DFT results

With r2SCAN+rVV10, we obtain for Zn2SiSe4 (I-42m, tetragonal) a magnetic moment of 0.0 μB/atom.

Calculations on Mg2HgZn2Se5 (I-4m2, tetragonal) (temperature: 300) with HSE06 yield a lattice thermal conductivity in its best direction at 300 K by the Boltzmann equation in HSE06 of 3.92 W/(m K), a mean lattice thermal conductivity with one isotope of each element at 300 K by the Boltzmann equation in HSE06 of 3.17 W/(m K), a share of the heat-carrying phonons' scattering that is by four-phonon collisions at 300 K by the Boltzmann equation in HSE06 of 26.0 %, a free path beyond which half of the heat is carried at 300 K by the Boltzmann equation in HSE06 of 18.8 nm, a lattice thermal conductivity along a at 300 K by the Boltzmann equation in HSE06 of 3.92 W/(m K) and a lattice thermal conductivity along b at 300 K by the Boltzmann equation in HSE06 of 3.92 W/(m K).